Relaxed structures from a DFT study of interstitial O near the interface of amorphous SiO2 on amorphous InGaZnO4 (model 2)

They can include metastable forms and reference structures, such as a clean host or a free molecule. Learned potentials proposed many of the starting structures, and made any amorphous part.

A periodic cell (Ga40In40O301Si70Zn40, charge -2), relaxed in HSE06:
491
Lattice="11 11 0 -11 11 0 0 0 26.7144" pbc="T T T"
O 3.577 9.104 0.116
In -0.082 9.313 0.143
O -4.444 11.929 0.086
O 6.955 12.361 0.147
O 1.37 18.071 0.075
Zn 9.007 12.247 0.214
Zn -2.139 12.459 0.171
O -3.696 3.838 0.501
Zn -5.632 10.575 0.548
O -3.981 17.849 0.543
Zn -0.254 3.581 0.625
O -4.357 6.652 0.589
Zn -0.28 14.601 0.67
O -4.347 9.173 0.927
O 6.906 9.397 0.918
O -1.425 10.803 0.942
O 9.753 10.672 0.953
Zn 5.927 11.012 0.974
Ga 2.587 10.567 1.094
Zn 2.791 7.602 1.242
Ga -8.596 10.756 1.238
Zn 2.855 18.863 1.151
O -1.046 19.045 1.332
O -1.187 8.119 1.446
O -4.047 15.44 1.461
O -1.497 2.485 1.734
Zn 2.365 2.731 1.738
O 3.97 17.459 1.692
O 4.151 6.341 1.789
O 1.477 9.233 1.767
O 4.265 11.038 1.803
O -1.539 13.597 1.834
Zn 2.382 13.629 1.784
Zn -0.015 17.536 1.784
O 1.578 20.232 1.799
O -6.897 11.08 1.867
O 0.998 4.164 2.006
O -1.889 5.445 1.972
O 1.108 15.165 1.96
O 1.669 11.911 2.111
Zn -0.221 6.668 2.222
O -9.471 12.065 2.196
In 6.11 6.215 2.3
In 8.574 9.244 2.281
In -2.613 9.434 2.252
Zn -0.507 11.92 2.395
Zn -0.511 0.875 2.484
In -5.217 6.718 2.546
In -3.08 3.486 2.618
O -1.291 16.408 2.727
O 1.552 6.901 2.92
O 3.608 14.491 2.923
O -7.481 14.437 3.037
In -3.054 14.504 2.986
In 2.842 16.386 3.128
O 1.374 17.886 3.13
In 2.979 5.407 3.264
O -3.519 7.701 3.399
O 7.658 7.664 3.428
O 6.621 13.074 3.386
Ga 4.566 10.279 3.492
Ga -6.414 10.354 3.503
O 8.953 10.894 3.497
O -4.19 5.137 3.597
Ga 1.619 8.665 3.611
O -2.077 10.938 3.582
Ga 1.683 19.65 3.637
Ga -2.446 6.082 3.725
O -7.418 8.818 3.731
O 6.37 10.226 3.749
O -4.378 13.093 3.653
In -0.011 14.845 3.742
In 0.146 3.732 3.832
O 3.491 8.826 3.764
O -4.619 10.232 3.802
Zn 4.813 13.462 3.999
O -4.06 16.229 3.983
O 0.196 12.815 4.123
Zn -6.195 13.474 4.083
Ga -2.315 17.153 4.105
Zn 1.913 11.901 4.208
O 0.136 1.76 4.295
O -1.811 4.135 4.332
O -0.881 6.759 4.382
Ga 7.356 11.697 4.405
Zn -9.106 11.936 4.358
O 4.493 17.317 4.369
O 3.874 11.686 4.48
O 4.388 6.266 4.585
O -10.06 10.068 4.609
O 0.928 10.098 4.591
O -7.143 11.679 4.558
Ga -3.63 11.693 4.578
O -1.795 15.023 4.75
O 1.554 4.737 5.125
Zn -4.098 8.695 5.108
Zn 6.899 8.657 5.053
Zn 10.071 11.135 5.146
Zn -0.841 11.315 5.105
O 1.576 15.743 5.078
Ga 5.77 16.196 5.292
Ga -7.207 7.765 5.429
Ga 3.694 7.772 5.486
Ga -5.254 16.246 5.455
O -1.393 17.8 5.535
O 1.746 7.858 5.551
O 8.616 12.403 5.609
O 4.595 14.72 5.574
O 1.889 18.895 5.583
O -6.406 14.699 5.686
O -2.349 12.359 5.81
O -5.942 9.053 6.003
O 5.026 9.071 5.952
O 8.335 9.633 5.999
Ga 2.785 3.7 6.149
In 0.252 6.417 6.11
O -4.327 6.759 6.117
Ga 2.799 14.695 6.102
In 0.494 17.41 6.106
O -2.748 9.574 6.159
O 6.175 12 6.241
O 2.374 12.891 6.228
In -1.956 3.295 6.34
O 6.6 6.827 6.253
O -4.818 11.979 6.348
O -8.669 12.898 6.266
O -3.928 4.26 6.378
Ga 1.086 9.549 6.442
In 4.319 11.096 6.495
Ga 1.128 20.571 6.476
In -6.662 11.091 6.561
O -3.974 15.309 6.586
In -2.004 14.276 6.677
O 0.016 0.057 6.901
O 0.022 11.054 6.881
O 4.029 17.687 6.991
O -1.434 5.368 7.073
O 3.867 6.841 7.157
Zn 7.883 11.421 7.235
Ga -3.251 5.816 7.316
O 2.688 9.942 7.264
O -8.289 9.971 7.299
Zn -4.885 13.738 7.344
Zn 6.197 13.722 7.259
Ga 0.882 1.58 7.404
O -0.15 3.084 7.401
Zn -3.14 11.398 7.388
Ga 0.926 12.556 7.361
Ga -1.902 19.8 7.406
Zn -5.403 7.778 7.499
Zn 5.512 7.84 7.53
O -0.129 8.41 7.492
O -0.067 14.089 7.45
Ga -3.326 16.89 7.456
O -0.051 19.416 7.471
Ga -1.959 8.854 7.6
O 2.776 4.153 7.915
O 2.846 15.155 7.879
O -1.658 16.172 8.015
O 8.09 13.328 8.094
O 1.138 17.138 8.114
O 1.032 6.174 8.225
O -3.044 13.265 8.283
Ga 3.041 16.996 8.339
Ga 2.913 5.967 8.41
O -2.801 7.407 8.363
O -2.816 18.564 8.405
Zn -0.081 4.595 8.608
O 8.47 10.174 8.644
O -6.585 11.628 8.65
O 4.407 11.649 8.576
Zn 0.178 15.526 8.732
O -2.625 10.103 8.848
Zn 3.368 13.514 8.815
Zn -7.673 13.555 8.919
O 1.677 12.465 9.034
O 5.453 14.054 9.009
O -3.807 5.263 9.064
O -5.591 8.726 9.092
O 5.414 8.838 9.091
O -9.367 12.518 9.084
O -5.636 14.082 9.101
In -7.46 9.719 9.196
In 3.52 9.759 9.171
O -4.073 16.533 9.167
Ga 0.666 18.824 9.203
Ga 0.629 7.887 9.283
O 2.598 18.733 9.517
O 2.541 7.83 9.664
Ga -2.371 2.735 9.772
Ga -2.319 6.216 9.842
O 4.21 16.764 9.793
Ga -2.235 17.003 9.78
O 3.951 5.655 9.946
Zn 9.92 10.597 9.853
Ga 5.671 15.633 9.923
In 7.237 8.892 10.037
Ga -2.494 13.655 9.972
Ga -5.446 15.688 9.984
O 0.557 20.581 9.989
O -1.508 4.428 10.141
Zn -1.179 10.564 10.108
O -1.084 12.494 10.136
O -1.038 1.527 10.199
O 0.507 9.608 10.156
O -0.613 17.983 10.209
O -0.726 7.139 10.269
In -3.969 8.976 10.305
In 5.264 12.328 10.417
Ga 0.637 13.001 10.413
In -5.783 12.323 10.496
Ga 0.696 2.029 10.55
O -1.884 15.291 10.621
O 0.94 14.854 10.688
O 3.693 13.681 10.789
O 1.029 3.825 10.92
O -7.373 13.624 10.918
O -7.561 10.568 11.08
O 3.519 10.648 11.073
O 7.387 13.165 11.062
O -3.073 18.099 11.136
Ga 3.68 18.064 11.106
O -3.168 7.141 11.217
Ga 3.57 7.107 11.187
O 6.192 10.591 11.216
O -3.727 13.004 11.219
O 8.816 9.716 11.371
O -4.99 10.554 11.357
O -2.315 9.739 11.573
Ga 2.643 14.902 11.556
Ga 2.736 3.979 11.683
In -9.481 10.104 11.734
O 5.245 7.732 11.814
In 1.605 10.178 11.848
O -5.149 15.69 11.828
O 5.94 15.716 11.756
Zn -0.417 4.715 11.941
O -5.768 7.808 11.938
O 0.882 12.147 11.985
O 0.907 1.101 12.114
Zn -0.596 15.544 12.069
In 7.797 11.396 12.231
O 2.951 16.64 12.169
In -1.341 18.882 12.156
O 2.633 19.224 12.226
O 2.857 5.762 12.318
In -1.4 7.967 12.31
O 2.736 8.409 12.429
In 4.639 9.598 12.515
In -3.499 11.292 12.56
Zn -4.106 14.335 12.725
Zn 6.91 14.331 12.685
In -4.317 17.391 12.685
In -4.359 6.39 12.791
In -6.685 9.589 12.762
O -0.248 6.349 12.868
O -0.281 17.238 12.857
Zn 1.432 17.926 13.035
O 0.218 20.065 13.21
Zn 1.414 7.156 13.282
O 2.581 14.375 13.324
O 0.254 9.055 13.405
O 6.165 12.714 13.373
O 2.6 3.469 13.463
O -0.693 3.402 13.59
O -2.966 4.638 13.634
O -4.853 12.774 13.558
O -0.624 14.242 13.653
O -2.917 15.514 13.722
O -8.62 10.4 13.797
O -2.872 18.523 13.759
In 0.975 2.125 13.871
O -2.897 7.497 13.908
O 2.009 10.898 13.941
O 8.874 11.592 13.877
In 1.104 12.951 13.867
O -5.57 10.441 14.235
O 5.411 10.395 14.187
O -2.49 10.976 14.213
In 3.457 15.986 14.193
In 3.46 5.134 14.277
O -5.775 6.146 14.44
O 5.301 6.205 14.4
Si 1.052 20.778 14.434
Si -1.825 3.998 14.614
Si 0.933 9.926 14.625
Si 5.571 11.918 14.659
Si -1.797 14.793 14.658
Si -5.518 11.95 14.786
O 2.103 17.371 14.922
O -10.875 11.005 14.985
O 2.191 6.557 15.119
Si 9.493 10.862 15.136
O -6.984 12.544 15.153
O 4.172 12.578 15.179
O 9.044 9.338 15.325
O -0.152 10.888 15.333
Si -2.783 18.97 15.304
O -2.531 13.569 15.425
O -2.63 2.923 15.535
Si -2.967 7.813 15.493
Si -1.728 10.533 15.51
O -7.117 8.157 15.565
O 1.56 2.484 15.747
O -1.054 4.91 15.748
Si -5.817 7.204 15.704
Si 5.354 7.187 15.715
O 4.116 8.219 15.669
O 1.68 13.509 15.715
O 1.298 19.763 15.663
O 6.686 8.049 15.841
O -4.535 8.145 15.784
O -1.901 8.96 15.829
O 1.557 8.99 15.772
O 6.569 12.039 15.94
O -1.144 15.681 15.869
Si 2.384 18.612 15.919
Si 2.596 7.815 16.069
O -4.638 12.163 16.141
Si -7.906 13.425 16.112
Si 3.193 13.407 16.135
O 3.818 3.983 16.151
O 3.905 14.972 16.167
O -2.041 18.021 16.353
O 9.123 11.615 16.508
Si 7.932 12.696 16.486
O -2.685 6.648 16.567
Si -3.151 12.623 16.57
O -2.226 11.332 16.812
O 5.128 6.156 16.947
O -6.035 6.258 16.995
Si -1.59 5.604 17.113
Si -1.631 16.649 17.062
Si 4.606 4.713 17.42
Si 4.758 15.714 17.387
O 2.346 18.197 17.463
O 2.604 7.539 17.645
O -7.831 12.918 17.632
O 6.186 15.039 17.55
O 3.198 12.906 17.658
O -5.179 14.801 17.876
O -2.884 16.01 17.864
O -0.472 6.321 18.048
O 7.775 13.136 18.036
O -3.091 13.362 17.998
O -2.318 4.592 18.131
O -0.524 17.004 18.183
O -10.257 11.735 18.298
O 0.787 11.78 18.414
Si -3.554 3.639 18.491
Si -3.682 14.759 18.487
O 3.578 4.864 18.628
Si -8.967 12.666 18.738
Si 2.062 12.759 18.789
O 3.942 15.575 18.752
O -8.12 9.29 19.039
Si 2.504 18.725 18.974
O -1.222 20.765 19.131
Si 2.608 7.921 19.206
O 1.458 3.074 19.267
O -1.066 9.754 19.259
O 1.443 14.17 19.279
Si 10.837 10.983 19.424
O 3.027 9.451 19.478
Si -0.129 6.552 19.627
Si -0.103 11.043 19.562
O 1.153 7.517 19.748
Si -0.189 17.457 19.699
O 1.123 18.385 19.71
O 3.659 17.948 19.768
O -8.114 11.848 19.857
O 3.658 7.04 20.043
O 2.936 12.073 19.971
Si 3.77 5.444 20.135
O -3.682 14.771 20.089
O 7.127 14.754 20.054
Si 3.867 16.405 20.146
Si -8.478 10.324 20.242
O -0.979 1.114 20.267
O 0.137 5.104 20.328
O -1.04 12.12 20.344
O -1.266 7.406 20.42
O -10.067 10.294 20.407
O -1.318 18.417 20.371
Si 2.594 10.604 20.537
O 0.092 16.09 20.541
Si -1.73 19.979 20.499
Si 1.257 3.956 20.604
Si -1.649 8.971 20.598
O 1 10.514 20.634
Si 1.273 14.981 20.672
O -5.776 16.176 20.69
O -3.236 9.026 20.944
O 7.688 9.06 20.871
O 5.244 16.363 20.938
O 2.625 4.731 21.008
O 2.654 15.771 20.991
Si -4.532 15.389 21.315
Si 6.492 15.45 21.366
O -7.8 9.864 21.608
O 9.837 9.968 21.712
O 7.816 11.572 21.723
Si 9.44 11.584 21.691
O 0.97 2.873 21.762
O -1.132 9.965 21.832
Si -1.563 11.574 21.787
O 1.027 13.892 21.834
O -3.178 11.51 21.884
O 3.214 10.471 21.989
O -3.459 5.408 22.091
Si 7.277 10.065 22.109
O -3.611 16.462 22.053
O -5.288 9.877 22.193
O 5.692 9.931 22.243
Si -3.702 9.986 22.199
O -5.142 14.204 22.219
O 5.912 14.273 22.291
O -6.716 12.037 22.549
Si -6.716 10.426 22.648
O -0.934 1.487 22.869
O -0.941 12.517 22.928
Si 4.446 10.613 22.998
Si 0.473 2.253 23.158
Si -5.999 13.306 23.233
Si 0.44 13.315 23.218
O -2.268 18.475 23.247
O -1.22 5.039 23.316
O -2.13 7.395 23.34
O 4.875 12.121 23.347
Si -2.626 5.847 23.406
Si -2.838 16.959 23.38
O -1.469 16.091 23.464
O 7.936 9.846 23.576
Si 5.335 13.627 23.625
O -3.157 9.67 23.698
O -9.624 12.2 24.019
O -7.175 14.181 23.953
O -7.071 9.847 24.11
O 1.376 12.308 24.077
O 0.506 3.463 24.207
O 4.002 14.385 24.191
O 0.335 14.54 24.241
Si -2.062 19.747 24.243
O 1.083 5.976 24.299
Si -2.124 8.623 24.399
O 3.994 9.898 24.351
O -5.012 12.719 24.357
Si -0.12 4.913 24.468
O 0.849 17.022 24.47
Si -0.355 15.94 24.591
O -3.757 16.711 24.646
O -0.579 20.188 24.66
O -3.395 5.519 24.753
O 3.321 7.353 24.819
O 6.486 13.743 24.761
O -0.724 9.17 24.906
O 3.112 18.402 24.852
Si -6.94 8.671 25.205
O -5.39 8.193 25.304
Si 2.205 6.331 25.421
Si 4.101 8.662 25.38
O 5.681 8.347 25.478
Si -7.406 14.454 25.531
Si 2.043 17.36 25.504
Si 1.254 1.336 25.648
O 8.291 8.389 25.677
Si 1.235 12.35 25.708
Si 3.521 14.533 25.723
O 2.985 4.913 25.793
O -2.839 8.05 25.774
Si -4.674 13.204 25.873
O -3.214 13.906 25.92
O 2.826 15.973 25.913
O -0.741 4.925 25.981
O -0.994 15.936 26.102
O -0.144 1.912 26.201
O -8.498 13.361 26.208
O 2.459 13.383 26.25
O -9.454 10.87 26.29
O 1.531 10.86 26.264
O -0.129 12.941 26.302
O -5.98 14.159 26.264
Si 6.381 13.819 26.379
In -3.169 15.995 26.437
Si -4.291 8.04 26.476
Si 6.924 8.239 26.481
In -2.644 5.604 26.666
O 1.467 6.986 26.674
O -7.234 9.275 26.677
O 4.809 14.192 26.674
In -0.09 20.225 26.668
